Computed values

c-boron arsenide, (001) plane strained biaxially by +3%
functional: WC
hole mass (harmonic mean over directions): 0.211 m_e

rock-salt NaCl, under 8 GPa
functional: SCAN
hole mass (harmonic mean over directions): 1.083 m_e

c-boron nitride, under 2 GPa
functional: r2SCAN
hole mass (harmonic mean over directions): 0.502 m_e

3C-silicon carbide in F-43m, -1% strain applied along the [001] axis
functional: PBEsol
hole mass (harmonic mean over directions): 0.489 m_e
energy relative to the unstrained cell: 1.161 meV/atom
uniaxial stress, positive in tension: -3.104 GPa
experiment: unstrained SiC (3C, F-43m): hole mass = 0.45 m_e

GaAlN2 in I-42d
functional: LDA
hole mass (harmonic mean over directions): 0.547 m_e

galena (lead(II) sulfide)
functional: vdW-DF-cx
hole mass (harmonic mean over directions): 0.128 m_e
experiment: hole mass = 0.1 m_e (approximate)

O3-NaRhO2 in R-3m
functional: revPBE
remark: doubtful
hole mass (harmonic mean over directions): 6.335 m_e

rock-salt barium sulphide, (111) plane strained biaxially by -0.75%
functional: PBE
hole mass (harmonic mean over directions): 0.531 m_e
energy relative to the unstrained cell: 0.882 meV/atom
mean in-plane stress, positive in tension: -0.557 GPa

cubic TiCoAs in F-43m, lattice parameters set to TiCoSb values
functional: r2SCAN
hole mass (harmonic mean over directions): 0.624 m_e
largest spin moment on one atom: 0.000 μB

rhombohedral Ba2AsCl in R-3m, lattice parameters set to Ba2PCl values
functional: PBEsol
remark: doubtful
hole mass (harmonic mean over directions): 1.033 m_e

BaAuSF in P4/nmm
functional: PBEsol
hole mass (harmonic mean over directions): 0.621 m_e

rhombohedral ordered In0.25Al0.75P in R3m, lattice parameters set to InAl3As4 values
functional: LDA
hole mass (harmonic mean over directions): 0.278 m_e

delafossite CuInO2 in R-3m
functional: r2SCAN
remark: doubtful
hole mass (harmonic mean over directions): 3.233 m_e

rock-salt SrS in Fm-3m, +1% uniaxial strain along [001]
functional: PBE
hole mass (harmonic mean over directions): 0.524 m_e
energy relative to the unstrained cell: 0.901 meV/atom
uniaxial stress, positive in tension: 0.996 GPa

tetragonal GaAl2P2Sb in I-4m2, lattice parameters set to GaAl2P2As values
functional: PBEsol
hole mass (harmonic mean over directions): 0.245 m_e

magnesium aluminum oxide spinel
functional: LAK
hole mass (harmonic mean over directions): 2.509 m_e

cubic boron phosphide, (001) plane strained biaxially by -2.4%
functional: PBEsol
hole mass (harmonic mean over directions): 0.268 m_e
energy relative to the unstrained cell: 17.78 meV/atom
mean in-plane stress, positive in tension: -10.18 GPa

trigonal ordered In0.5Al0.5P in P3m1, (0001) plane strained biaxially by +1.6%
functional: PBEsol
hole mass (harmonic mean over directions): 0.296 m_e
shear modulus (Hill average): 36.61 GPa
Young's modulus (Hill average): 93.17 GPa
elastic constant C11: 119.3 GPa
elastic constant C12: 45.81 GPa

cubic indium(III) phosphide in F-43m
functional: LDA
hole mass (harmonic mean over directions): 0.110 m_e
experiment: hole mass = 0.56 m_e (300 K)

La2O2Se in P-3m1
functional: LDA
hole mass (harmonic mean over directions): 0.859 m_e

tetragonal B2PSb in P-4m2
functional: rSCAN
hole mass (harmonic mean over directions): 0.228 m_e

tetragonal ordered Ga0.5In0.5P in P-4m2
functional: LDA
hole mass (harmonic mean over directions): 0.153 m_e

NaCl-type rubidium iodide, under 2 GPa
functional: LDA
hole mass (harmonic mean over directions): 0.764 m_e
shear modulus (Hill average): 7.26 GPa
Young's modulus (Hill average): 19.81 GPa
elastic constant C11: 63.10 GPa
elastic constant C12: 5.06 GPa
experiment: RbI (Fm-3m) at ambient pressure: shear modulus = 5 GPa; RbI (NaCl structure, Fm-3m) at ambient pressure: Young's modulus = 13.04 GPa (polycrystal, 298 K, Voigt-Reuss-Hill average of single-crystal constants, from single-crystal elastic constants), C11 = 25.83 GPa (single crystal, 298 K, adiabatic, ultrasonic); RbI (rock salt, Fm-3m) at ambient pressure: C12 = 3.75 GPa (single crystal)

rhombohedral HfSiC2 in R3m
functional: r2SCAN
remark: doubtful
hole mass (harmonic mean over directions): 1.095 m_e